DFT results

Ru (0001), bare, reaction Cu(dmap)2 → Cu(dmap)* + dmap* (Cu(dmap)2 = bis(1-dimethylamino-2-propoxo)copper), surface cell area 1.57 nm² by optB88-vdW//r²SCAN+rVV10 (remark: r2SCAN+rVV10 missed its lab check on barriers; a higher saddle may lie on the way) => TS energy relative to separated reactants -2.99 eV
W (110), bare, reaction C4H9S* + NH3 → BuSH + NH2* at a full inhibitor layer of butanethiol (bound by BuSH → C4H9S* + ½ H2; 6.1 per nm²), surface cell area 1.48 nm² by RPBE//r²SCAN+rVV10 (remark: r2SCAN+rVV10 missed its lab check on layers' densities and losses) => TS energy relative to separated reactants 2.29 eV, energy of the adsorbed products relative to the separated reactants 1.62 eV, ΔE, separated reactants → separated products 0.15 eV, byproduct desorption energy, E_des -1.46 eV
amorphous HfO2 with 6.7 OH per nm², reaction Hf(NMe2)4 → HfC8H24N4(H)* (in which the surface's O-H bond parts, with what it took from the surface in brackets; Hf(NMe2)4 = tetrakis(dimethylamido)hafnium) at a full inhibitor layer of isopropanol (bound by iPrOH + OH* → C3H7O* + H2O; 5.0 per nm²), less one molecule per cell,, 1.19 nm² cell by optB88-vdW//r²SCAN+rVV10 (remark: not checked against measurements; one patch of a glass that a learned potential made) => TS energy relative to separated reactants 0.07 eV, activation energy from the adsorbed state 1.01 eV, energy of the adsorbed products relative to the separated reactants -0.05 eV
pristine TiN(100), reaction Si2Cl6 → Si(SiCl3)Cl2* + Cl* at a full inhibitor layer of butanethiol (bound by BuSH → C4H9S* + ½ H2; 5.6 per nm²), surface cell area 1.78 nm² by r²SCAN+rVV10 (remark: not checked against measurements; from a constrained structure, not a true saddle; the reference layer relaxed to a lower form) => TS energy relative to separated reactants 3.48 eV, activation energy from the adsorbed state 3.84 eV, change in transition-state energy on inhibition, inhibited minus uninhibited, most favourable site on each surface 6.42 eV
bare Cu(111), reaction [C6H6N]* + Ru(EtCp)2 → EtCp* + [C6H6N]Ru(EtCp) (Ru(EtCp)2 = bis(ethylcyclopentadienyl)ruthenium) at a full inhibitor layer of aniline (bound by aniline → C6H6N* + ½ H2; 5.4 per nm²), less one molecule per cell,, 1.48 nm² cell by optB88-vdW//r²SCAN+rVV10 (remark: not checked against measurements; a higher saddle may lie on the way; a surface atom is drawn up, over an unknown barrier; an inhibitor lifts off the surface, over an unknown barrier; from a constrained structure, not a true saddle; the products lie above the transition state) => TS energy relative to separated reactants 2.70 eV
methylated a-SiO2 (SiOCH model) with 2.8 Si-CH3 and 1.4 OH per nm², reaction [C9H17N2]* + Ru(tmm)(CO)3 → [C9H17N2]Ru(tmm)(CO)2* + CO (Ru(tmm)(CO)3 = tricarbonyl(trimethylenemethane)ruthenium) at a full inhibitor layer of 1,3-diisopropylimidazol-2-ylidene (bound by IiPr + H* → C9H17N2*; 0.7 per nm²), surface cell area 1.45 nm² by rev-vdW-DF2//r²SCAN+rVV10 (remark: not checked against measurements; a higher saddle may lie on the way; from a constrained structure, not a true saddle; one patch of a glass that a learned potential made; the slab may have a lower form) => TS energy relative to separated reactants 2.03 eV, activation energy from the adsorbed state 2.54 eV